{"compound": "Nb2Ru3Ga", "space_group": "Cmmm", "method": "DFT-r2SCAN", "Ga 4p electron count per atom (filled states)": 2.2, "gallium 4p band centre (filled states only, Fermi level at zero) [eV]": -4.23}
{"compound": "Mg4ZnSn", "space_group": "R-3m", "method": "DFT-r2SCAN", "Zn 3d electron count per atom (filled states)": 10, "zinc 3d band centre (filled states only, Fermi level at zero) [eV]": -7.34, "Sn 5s electron count per atom (filled states)": 1.8, "tin 5s band centre (filled states only, Fermi level at zero) [eV]": -7.48, "Sn 5p electron count per atom (filled states)": 4.5, "tin 5p band centre (filled states only, Fermi level at zero) [eV]": -2.18}